DFT results

- ZrOTe (P4/nmm): r2SCAN meta-GGA magnetization M 0.00 μB per atom
- TlFeO2 (R32): r²SCAN+U magnetization M 0.00 μB per atom
- Tm3Mg5Ir8 (Pm-3m): r2SCAN meta-GGA (remark: 4f moments left out) magnetization M 0.00 μB per atom
- sodium perchlorate (F-43m): DFT (PBE) magnetization M 0.00 μB per atom
- PbBa2TeO6 (R-3): HSE06 hybrid DFT magnetization M 0.00 μB per atom
- tricesium bismuthide (Fm-3m): DFT (PBE) magnetization M 0.00 μB per atom
- Zn2PtRh (Fm-3m): r2SCAN meta-GGA magnetization M 0.00 μB per atom
- GaTeCl7 (P3): rev-vdW-DF2 magnetization M 0.00 μB per atom
- BaNa4O3 (Imm2): r2SCAN meta-GGA magnetization M 0.00 μB per atom
- BaCrPF (P4/nmm): r2SCAN meta-GGA magnetization M 0.00 μB per atom
- InCs2H3 (P6_3mc): r2SCAN meta-GGA magnetization M 0.00 μB per atom
- caesium silver antimony bromide double perovskite (Fm-3m): r²SCAN+rVV10 magnetization M 0.00 μB per atom
- OsW2V (P4_2/mmc): r2SCAN meta-GGA magnetization M 0.00 μB per atom
- PdRhYP2 (I-4m2): r2SCAN meta-GGA magnetization M 0.00 μB per atom
- GaBiO3 (P4mm): r²SCAN+rVV10 magnetization M 0.00 μB per atom
- CrFeBr4 (Pc): r²SCAN+U+rVV10 magnetization M 0.00 μB per atom
- AlInLi2S4 (P-42m): r²SCAN+rVV10 magnetization M 0.00 μB per atom
- FeP4 (C2221): r2SCAN meta-GGA magnetization M 0.00 μB per atom
- MnCa4S5 (R-3m): r2SCAN meta-GGA magnetization M 0.00 μB per atom
- VHf2O5 (Cmcm): DFT (PBE) magnetization M 0.00 μB per atom
- AgTlTe (Pnma): r2SCAN meta-GGA magnetization M 0.00 μB per atom
- CeFeO3 (Pnma): HSE06 hybrid DFT magnetization M 0.00 μB per atom
- fluorite-type yttrium(II) hydride: r2SCAN meta-GGA magnetization M 0.00 μB per atom
- CsCuCl3 (I4/mcm): r²SCAN+rVV10 magnetization M 0.00 μB per atom
- potassium hexafluoroplumbate(IV) (P2_1/c): r²SCAN+rVV10 magnetization M 0.00 μB per atom
- RhNi3CeB (P6/mmm): r2SCAN meta-GGA (remark: the magnetic order is undecided) magnetization M 0.06 μB per atom
- Se2Br2·H2O (P-1): r²SCAN+D4 magnetization M 0.00 μB per atom
- HgPdS2 (P21/c): r2SCAN meta-GGA magnetization M 0.00 μB per atom
- TiCu4In (F-43m): r2SCAN meta-GGA magnetization M 0.00 μB per atom
- Cs2AgLaCl6 (Fm-3m): r²SCAN+rVV10 magnetization M 0.00 μB per atom
- SrPb2P2 (P63/mmc): r²SCAN+rVV10 magnetization M 0.00 μB per atom
- PdLa (Pnma): r2SCAN meta-GGA magnetization M 0.00 μB per atom